{"formula": "W3ReC4", "sg": "P-6m2, no. 187", "xc": "r2SCAN meta-GGA", "remark": "the crystal is unstable", "−ΔE_rxn with solid Ni [eV per Ni atom]": 0.96}
{"formula": "W6RuC7", "sg": "P-6m2, no. 187", "xc": "r2SCAN meta-GGA", "remark": "the crystal is unstable", "−ΔE_rxn with solid Ni [eV per Ni atom]": 0.05}
{"formula": "cubic diamond (carbon)", "xc": "r2SCAN meta-GGA", "−ΔE_rxn with solid Ni [eV per Ni atom]": 0.00, "first-step nickel uptake by weight of starting material [%]": 0.0}